Calculated properties

- first transition state in the aqueous cleavage of the Ge-Cl bond of Ge(OH)3-Cl by HCl, 3 further explicit waters, etchant at 1 mol/L, its parts already together, associative path; at this point: Ge-Cl forms: ωB97M-V/SMD//B3LYP-D4 Wiberg bond order (WBO) of the germanium–chlorine bond to the leaving group 0.79, intrinsic atomic orbital partial charge on the central germanium atom 1.54 e, IAO charge on the leaving Cl -0.39 e, Wiberg index for the partially formed Ge-Cl bond 0.28